Calculated properties

Bi2GeO5 (Cmc21), +1.5% biaxial strain in the (001) plane by MACE-MPA-0 (machine-learned potential) => strain energy Es 3.181 meV per atom, average in-plane stress (tensile positive) 2.148 GPa
Mg2Sc2Pt3 (No. 166), +3% biaxial strain in the (0001) plane, other dimensions held by DFT-r2SCAN (remark: doubtful) => strain energy Es 25.54 meV per atom
Pb2ZrSnO6 (No. 25), +2% biaxial strain in the (001) plane, other dimensions held by DFT-r2SCAN => strain energy Es 12.12 meV per atom, average in-plane stress (tensile positive) 6.519 GPa
Ca8Co (Fm-3m), +1.5% uniaxial strain along [110] by PET-OMAD-S (machine-learned potential) => strain energy Es 0.774 meV per atom, uniaxial stress σ (positive in tension) 0.423 GPa
BeCdZnSe3 (No. 44), -2.4% uniaxial strain along [010] by MACE-MPA-0 (machine-learned potential) => strain energy Es 3.267 meV per atom, uniaxial stress σ (positive in tension) -1.883 GPa
K2LiScBr6 (No. 87), +0.75% biaxial strain in the (001) plane by DFT-r2SCAN => strain energy Es 0.304 meV per atom, average in-plane stress (tensile positive) 0.231 GPa
CsGeTaS5 (No. 2), +3.6% biaxial strain in the (001) plane, other dimensions held by DFT-PBEsol => strain energy Es 8.364 meV per atom, average in-plane stress (tensile positive) 1.489 GPa
karrooite (MgTi2O5) (Cmcm), +5.4% shear strain between [010] and [100] by rigid-ion Morse (force field) => strain energy Es 7.435 meV per atom, shear stress τ 3.790 GPa
Pd2Si (P-62m), -3% biaxial strain in the (11-20) plane by PET-OMAD-S (machine-learned potential) => strain energy Es 12.61 meV per atom, average in-plane stress (tensile positive) -4.750 GPa
Pb7SSe5Te (No. 160), +1.5% uniaxial strain along [0001] by DFT-r2SCAN => strain energy Es 1.015 meV per atom, uniaxial stress σ (positive in tension) 0.746 GPa
TlGaSSe (No. 186), +3.6% uniaxial strain along [11-20] by rev-vdW-DF2 => strain energy Es 5.367 meV per atom, uniaxial stress σ (positive in tension) 1.801 GPa
wurtzite InAs (P63mc), +1.6% biaxial strain in the (10-10) plane, other dimensions held by DFT (LDA) => strain energy Es 5.742 meV per atom, average in-plane stress (tensile positive) 2.083 GPa
zinc-blende ZnSe (No. 216), +3.6% shear strain between [110] and [001] by DFT-r2SCAN => strain energy Es 3.820 meV per atom, shear stress τ 1.513 GPa
CaAuGa6 (No. 123), +3% biaxial strain in the (001) plane by DFT-PBEsol => strain energy Es 5.953 meV per atom, average in-plane stress (tensile positive) 1.602 GPa
C20H19NO4 (P-1), -3.6% biaxial strain in the (010) plane, other dimensions held by PET-OMAD-S+D3(BJ) (machine-learned potential) => strain energy Es 1.852 meV per atom, average in-plane stress (tensile positive) -1.100 GPa
HfSi4C4Sn (No. 8), -3% biaxial strain in the (001) plane by PET-MAD-S 1.6 (machine-learned potential) => strain energy Es 25.27 meV per atom, average in-plane stress (tensile positive) -9.995 GPa
IrAuS4 (No. 10), +2.25% biaxial strain in the (001) plane by MACE-MPA-0 (machine-learned potential) => strain energy Es 9.448 meV per atom, average in-plane stress (tensile positive) 3.338 GPa
Mg3Nb6O11 (No. 164), +0.75% biaxial strain in the (10-10) plane by DFT-PBEsol => strain energy Es 1.269 meV per atom, average in-plane stress (tensile positive) 2.596 GPa
ordered Mo0.5W0.5S1.75Te0.25 (No. 156), +1.6% uniaxial strain along [11-20], other dimensions held by rev-vdW-DF2 => strain energy Es 3.073 meV per atom, uniaxial stress σ (positive in tension) 3.278 GPa
Ge2Si11C (No. 44), +1.6% biaxial strain in the (100) plane by MACE-MPA-0 (machine-learned potential) => strain energy Es 5.250 meV per atom, average in-plane stress (tensile positive) 2.700 GPa
C3Si (No. 51), +4.5% biaxial strain in the (001) plane, other dimensions held by GFN1-xTB (tight binding) => strain energy Es 64.02 meV per atom, average in-plane stress (tensile positive) 25.18 GPa
spinel zinc gallate (No. 227), +0.8% uniaxial strain along [001] by PET-OMAD-S (machine-learned potential) => strain energy Es 0.303 meV per atom, uniaxial stress σ (positive in tension) 1.170 GPa
CdHg4Se3STe (C2221), -1% biaxial strain in the (010) plane by PET-MAD-S 1.6 (machine-learned potential) => strain energy Es 0.708 meV per atom, average in-plane stress (tensile positive) -0.363 GPa
Pr2Fe2O3Se2 (No. 139), -3% biaxial strain in the (001) plane by PET-OMat-S (machine-learned potential) => strain energy Es 20.65 meV per atom, average in-plane stress (tensile positive) -6.339 GPa
In6S7 (P21/m), +0.8% uniaxial strain along [010] by DFT-PBEsol => strain energy Es 0.311 meV per atom, uniaxial stress σ (positive in tension) 0.570 GPa
rhombohedral graphite (carbon), +2.4% uniaxial strain along [1-100] by r²SCAN+rVV10 => strain energy Es 16.00 meV per atom, uniaxial stress σ (positive in tension) 24.35 GPa
InScZnO4 (No. 160), +2% biaxial strain in the (0001) plane, other dimensions held by PET-OMAD-S (machine-learned potential) => strain energy Es 11.62 meV per atom, average in-plane stress (tensile positive) 7.036 GPa
Hf3NbO8 (No. 115), -0.75% biaxial strain in the (001) plane by PET-OMat-S (machine-learned potential) => strain energy Es 2.133 meV per atom, average in-plane stress (tensile positive) -4.156 GPa
CsInMo2O8 (P-3m1), -1.2% uniaxial strain along [11-20] by MACE-MPA-0 (machine-learned potential) => strain energy Es -0.411 meV per atom, uniaxial stress σ (positive in tension) -0.391 GPa
ordered In0.5Ga0.5As0.25Sb0.75 (No. 166), -2.25% uniaxial strain along [0001] by r²SCAN-L => strain energy Es 2.499 meV per atom, uniaxial stress σ (positive in tension) -0.769 GPa
Nb5Cr (No. 65), -1% biaxial strain in the (001) plane by SevenNet-l3i5 (machine-learned potential) => strain energy Es 1.776 meV per atom, average in-plane stress (tensile positive) -1.607 GPa
In3GaN3Sb (P3m1), +1.5% uniaxial strain along [0001], other dimensions held by GFN1-xTB (tight binding) (remark: doubtful: this method may have relaxed the cell to another structure than the given one) => strain energy Es 2.353 meV per atom, uniaxial stress σ (positive in tension) 2.755 GPa